MgCdS2 [P3m1] | r2SCAN shifted to the HSE06 gap | direct absorption edge (α = 1 μm⁻¹): 3.05 eV | calculated absorption onset energy minus bandgap: 0.03 eV | direct absorption edge (α = 10 μm⁻¹): 4.14 eV | optical absorption coefficient for vertical transitions at a wavelength of 589 nm: 0.00 per μm | theoretical maximum power conversion efficiency of a 0.5 μm thick solar cell from direct absorption: 3.9 %
C14H20N4S [P2_1] | r2SCAN+rVV10 shifted to the HSE06 gap | direct absorption edge (α = 1 μm⁻¹): 2.87 eV | calculated absorption onset energy minus bandgap: 0.03 eV | direct absorption edge (α = 10 μm⁻¹): 2.89 eV | optical absorption coefficient for vertical transitions at a wavelength of 589 nm: 0.00 per μm | theoretical maximum power conversion efficiency of a 0.5 μm thick solar cell from direct absorption: 5.3 %
Cl8Li2PbTh [P-1] | r2SCAN+rVV10 shifted to the HSE06 gap | direct absorption edge (α = 1 μm⁻¹): 5.12 eV | calculated absorption onset energy minus bandgap: 0.12 eV | direct absorption edge (α = 10 μm⁻¹): 5.43 eV | optical absorption coefficient for vertical transitions at a wavelength of 589 nm: 0.00 per μm | theoretical maximum power conversion efficiency of a 0.5 μm thick solar cell from direct absorption: 0.0 %
I4NaY [P2/m] | r2SCAN shifted to the HSE06 gap+SOC | direct absorption edge (α = 1 μm⁻¹): 3.19 eV | calculated absorption onset energy minus bandgap: 0.27 eV | direct absorption edge (α = 10 μm⁻¹): 4.14 eV | optical absorption coefficient for vertical transitions at a wavelength of 589 nm: 0.00 per μm | theoretical maximum power conversion efficiency of a 0.5 μm thick solar cell from direct absorption: 2.7 %
Mg2NaNpO6 [R3] | r2SCAN shifted to the HSE06 gap+SOC | direct absorption edge (α = 1 μm⁻¹): 2.86 eV | calculated absorption onset energy minus bandgap: 0.02 eV | direct absorption edge (α = 10 μm⁻¹): 4.14 eV | optical absorption coefficient for vertical transitions at a wavelength of 589 nm: 0.00 per μm | theoretical maximum power conversion efficiency of a 0.5 μm thick solar cell from direct absorption: 5.9 %
LaSiBO5 [P3121] | r2SCAN shifted to the HSE06 gap | direct absorption edge (α = 1 μm⁻¹): 7.17 eV | calculated absorption onset energy minus bandgap: 0.07 eV | direct absorption edge (α = 10 μm⁻¹): 7.93 eV | optical absorption coefficient for vertical transitions at a wavelength of 589 nm: 0.00 per μm | theoretical maximum power conversion efficiency of a 0.5 μm thick solar cell from direct absorption: 0.0 %
Na2PbUO6 [R3] | r2SCAN shifted to the HSE06 gap | direct absorption edge (α = 1 μm⁻¹): 3.22 eV | calculated absorption onset energy minus bandgap: 0.30 eV | direct absorption edge (α = 10 μm⁻¹): 3.59 eV | optical absorption coefficient for vertical transitions at a wavelength of 589 nm: 0.00 per μm | theoretical maximum power conversion efficiency of a 0.5 μm thick solar cell from direct absorption: 2.6 %
AlCa2InO5 [Cmc2_1] | r2SCAN shifted to the HSE06 gap | direct absorption edge (α = 1 μm⁻¹): 4.99 eV | calculated absorption onset energy minus bandgap: 0.31 eV | direct absorption edge (α = 10 μm⁻¹): 5.63 eV | optical absorption coefficient for vertical transitions at a wavelength of 589 nm: 0.00 per μm | theoretical maximum power conversion efficiency of a 0.5 μm thick solar cell from direct absorption: 0.0 %
HO5STm [P2_1/c] | r2SCAN shifted to the HSE06 gap (remark: 4f levels left out) | direct absorption edge (α = 1 μm⁻¹): 8.07 eV | calculated absorption onset energy minus bandgap: 0.29 eV | direct absorption edge (α = 10 μm⁻¹): 8.30 eV | optical absorption coefficient for vertical transitions at a wavelength of 589 nm: 0.00 per μm | theoretical maximum power conversion efficiency of a 0.5 μm thick solar cell from direct absorption: 0.0 %
CsLa(SeO4)2 [P-3] | r2SCAN shifted to the HSE06 gap | direct absorption edge (α = 1 μm⁻¹): 6.65 eV | calculated absorption onset energy minus bandgap: 0.43 eV | direct absorption edge (α = 10 μm⁻¹): 6.86 eV | optical absorption coefficient for vertical transitions at a wavelength of 589 nm: 0.00 per μm | theoretical maximum power conversion efficiency of a 0.5 μm thick solar cell from direct absorption: 0.0 %
AgBrCsF [P6_3mc] | r2SCAN+rVV10 shifted to the HSE06 gap | direct absorption edge (α = 1 μm⁻¹): 3.40 eV | calculated absorption onset energy minus bandgap: 0.02 eV | direct absorption edge (α = 10 μm⁻¹): 5.75 eV | optical absorption coefficient for vertical transitions at a wavelength of 589 nm: 0.00 per μm | theoretical maximum power conversion efficiency of a 0.5 μm thick solar cell from direct absorption: 1.7 %
NaO4PbRb3 [P2_1/c] | r2SCAN shifted to the HSE06 gap | direct absorption edge (α = 1 μm⁻¹): 3.18 eV | calculated absorption onset energy minus bandgap: 0.04 eV | direct absorption edge (α = 10 μm⁻¹): 3.57 eV | optical absorption coefficient for vertical transitions at a wavelength of 589 nm: 0.00 per μm | theoretical maximum power conversion efficiency of a 0.5 μm thick solar cell from direct absorption: 2.9 %
BBiGa2O6 [C2/c] | r2SCAN shifted to the HSE06 gap+SOC | direct absorption edge (α = 1 μm⁻¹): 4.23 eV | calculated absorption onset energy minus bandgap: 0.29 eV | direct absorption edge (α = 10 μm⁻¹): 4.44 eV | optical absorption coefficient for vertical transitions at a wavelength of 589 nm: 0.00 per μm | theoretical maximum power conversion efficiency of a 0.5 μm thick solar cell from direct absorption: 0.0 %
K(HF)2(AsF6) [C2/m] | r2SCAN shifted to the HSE06 gap | direct absorption edge (α = 1 μm⁻¹): 8.73 eV | calculated absorption onset energy minus bandgap: 0.43 eV | direct absorption edge (α = 10 μm⁻¹): 9.05 eV | optical absorption coefficient for vertical transitions at a wavelength of 589 nm: 0.00 per μm | theoretical maximum power conversion efficiency of a 0.5 μm thick solar cell from direct absorption: 0.0 %
C17H13NO2 [P21] | r2SCAN+rVV10 shifted to the HSE06 gap | direct absorption edge (α = 1 μm⁻¹): 2.79 eV | calculated absorption onset energy minus bandgap: 0.03 eV | direct absorption edge (α = 10 μm⁻¹): 2.88 eV | optical absorption coefficient for vertical transitions at a wavelength of 589 nm: 0.00 per μm | theoretical maximum power conversion efficiency of a 0.5 μm thick solar cell from direct absorption: 6.8 %
CuN4O10 [P21/m] | r2SCAN+rVV10 shifted to the HSE06 gap | direct absorption edge (α = 1 μm⁻¹): 3.42 eV | calculated absorption onset energy minus bandgap: 0.01 eV | direct absorption edge (α = 10 μm⁻¹): 3.42 eV | optical absorption coefficient for vertical transitions at a wavelength of 589 nm: 0.00 per μm | theoretical maximum power conversion efficiency of a 0.5 μm thick solar cell from direct absorption: 1.6 %
F6MgMnNa2 [P2_1/c] | r2SCAN+U shifted to the HSE06 gap | direct absorption edge (α = 1 μm⁻¹): 7.22 eV | calculated absorption onset energy minus bandgap: 1.91 eV | direct absorption edge (α = 10 μm⁻¹): 9.03 eV | optical absorption coefficient for vertical transitions at a wavelength of 589 nm: 0.00 per μm | theoretical maximum power conversion efficiency of a 0.5 μm thick solar cell from direct absorption: 0.0 %
BiCl8KPb2 [P2/m] | r2SCAN shifted to the HSE06 gap+SOC | direct absorption edge (α = 1 μm⁻¹): 3.08 eV | calculated absorption onset energy minus bandgap: 0.37 eV | direct absorption edge (α = 10 μm⁻¹): 3.22 eV | optical absorption coefficient for vertical transitions at a wavelength of 589 nm: 0.00 per μm | theoretical maximum power conversion efficiency of a 0.5 μm thick solar cell from direct absorption: 3.1 %
C9H6DyN3O7 [P-1] | r2SCAN+rVV10 shifted to the HSE06 gap (remark: 4f levels left out) | direct absorption edge (α = 1 μm⁻¹): 3.26 eV | calculated absorption onset energy minus bandgap: 0.02 eV | direct absorption edge (α = 10 μm⁻¹): 3.39 eV | optical absorption coefficient for vertical transitions at a wavelength of 589 nm: 0.00 per μm | theoretical maximum power conversion efficiency of a 0.5 μm thick solar cell from direct absorption: 2.5 %
FeGe2NaO6 pyroxene | r2SCAN+U shifted to the HSE06 gap | direct absorption edge (α = 1 μm⁻¹): 4.21 eV | calculated absorption onset energy minus bandgap: 0.03 eV | direct absorption edge (α = 10 μm⁻¹): 4.64 eV | optical absorption coefficient for vertical transitions at a wavelength of 589 nm: 0.00 per μm | theoretical maximum power conversion efficiency of a 0.5 μm thick solar cell from direct absorption: 0.0 %
BrClHLi [Cm] | r2SCAN+rVV10 shifted to the HSE06 gap | direct absorption edge (α = 1 μm⁻¹): 6.35 eV | calculated absorption onset energy minus bandgap: 0.10 eV | direct absorption edge (α = 10 μm⁻¹): 6.84 eV | optical absorption coefficient for vertical transitions at a wavelength of 589 nm: 0.00 per μm | theoretical maximum power conversion efficiency of a 0.5 μm thick solar cell from direct absorption: 0.0 %
LaO9Ta3 [P2_1/m] | r2SCAN shifted to the HSE06 gap | direct absorption edge (α = 1 μm⁻¹): 4.91 eV | calculated absorption onset energy minus bandgap: 0.22 eV | direct absorption edge (α = 10 μm⁻¹): 5.09 eV | optical absorption coefficient for vertical transitions at a wavelength of 589 nm: 0.00 per μm | theoretical maximum power conversion efficiency of a 0.5 μm thick solar cell from direct absorption: 0.0 %
CoLa2O5Rb [P4/mbm] | r2SCAN+U shifted to the HSE06 gap | direct absorption edge (α = 1 μm⁻¹): 3.26 eV | calculated absorption onset energy minus bandgap: 0.10 eV | direct absorption edge (α = 10 μm⁻¹): 3.40 eV | optical absorption coefficient for vertical transitions at a wavelength of 589 nm: 0.00 per μm | theoretical maximum power conversion efficiency of a 0.5 μm thick solar cell from direct absorption: 2.5 %
F22Sr5Zr3 [P2_12_12] | r2SCAN shifted to the HSE06 gap | direct absorption edge (α = 1 μm⁻¹): 8.09 eV | calculated absorption onset energy minus bandgap: 0.26 eV | direct absorption edge (α = 10 μm⁻¹): 9.24 eV | optical absorption coefficient for vertical transitions at a wavelength of 589 nm: 0.00 per μm | theoretical maximum power conversion efficiency of a 0.5 μm thick solar cell from direct absorption: 0.0 %